Y2Ni3ZnGe4 (P-4m2), at 8 gigapascals by LDA => average DOS within approximately ±0.2 eV of the Fermi level 0.346 states/eV per atom
Cs2AlGaC4O12 (P-1), +1% uniaxial strain along [100] by mBJ => threshold energy for strong absorption (10 per micrometer) 7.331 eV, reflectance R at λ = 589 nm 4.697 %, refractive index n (λ = 589 nm) 1.553, extinction coefficient k at 589 nm 0.000, refractive index n (λ = 193 nm) 1.746, extinction coefficient k at 193 nm 0.002
Hf2SnGeO8 (Imm2) by r2SCAN => configurational energy (Immm ordering taken as zero) 24.94 meV per atom
W3Sn (Pm-3n) by HSE06 => formation energy per atom 0.40 eV per atom